First-principles data

Neutral V_H in a sheet of H3OBr (pure-element reservoirs, 35-atom supercell) was studied in r²SCAN+D3(BJ)-ATM, where its defect formation enthalpy ΔH_f equals 2.20 eV.
Within PBEsol+DMFT, neutral V_Al in AlFeSr2O6 in P4/mmm, tetragonal (periodic cell with 40 atoms) is found to have a largest long-lived d-shell local moment in the paramagnetic state of 2.927 μ_B and a largest equal-time local magnetic moment of any d shell of 3.186 μ_B.
A (110)-oriented surface of In3Sc2Ca in P4/mmm, tetragonal (film 10.1 angstroms in thickness) was studied in HSE06 hybrid DFT, where its calculated energy gap equals 0.00 eV.
Within SCAN+rVV10, BaSr2CaO4 in P4/mmm (remark: doubtful: the cell and its end members may not have kept one structure) is found to have a ΔH_mix relative to Sr3CaO4 (Pm-3m) and Ba3CaO4 (Pm-3m) of 35.06 meV per atom.
Neutral V_Na (site 1 of 4) in CoNa4O4 in P-1, triclinic (pure-element reservoirs, 36-atom supercell) was studied in DFT (PBEsol) (remark: not the ground state), where its defect formation enthalpy ΔH_f equals 2.73 eV.
The (010) surface of CdZn4S5 in Imm2 (9.6 Å film) was studied in HSE06 hybrid DFT, where its electron affinity equals 3.45 eV.
Within AM05, Bi2Mg2Ba in I4/mmm, tetragonal (remark: doubtful: it includes the strain energy of another functional's geometry) is found to have a formation energy from the elements of -0.63 eV/atom.
Within r2SCAN meta-GGA, a (110)-oriented surface of CuHf3 in P4/mmm, tetragonal (film 8.8 angstroms in thickness) is found to have a work function of 4.01 eV.
Sr2Cu2Zn in Immm was studied in PET-OMat-S (machine-learned potential) (remark: without LO-TO splitting), where its maximum zone-center phonon frequency (no LO-TO splitting) equals 211 1/cm.
Within r2SCAN meta-GGA, a (100)-oriented surface of Pt2YSi in Pnma, orthorhombic (film 3.6 angstroms in thickness) is found to have a surface formation energy of 1.69 J m-2.
A (100)-oriented surface of ordered CuIn0.5Ga0.5SeTe in C2, monoclinic (film 14.7 angstroms in thickness) was studied in HSE06 hybrid DFT, where its VBM depth below vacuum equals 5.30 eV.
P substituting for S (site 3 of 5) in Zr3Ti2S10 in P-1 (1 in 20) was studied in r²SCAN+D3(BJ), where its substitutional energy equals 2.87 eV.
Within DFT (PBEsol), Ni6Ir2Mn in P-1, triclinic (remark: not the ground state) is found to have a formation energy from the elements of -0.02 eV/atom.
Within PET-MAD-S 1.6 (machine-learned potential), neutral N_i in NbHf4N4 in I4/m, tetragonal (pure-element reservoirs, 36-atom supercell) is found to have a defect formation enthalpy ΔH_f of -3.07 eV.
AlPt2 in Pnma, orthorhombic was studied in HSE06 hybrid DFT, where its bulk modulus equals 224 GPa.
Within HSE06 hybrid DFT, NiNbO4 in I41md is found to have a calculated energy gap of 2.15 eV.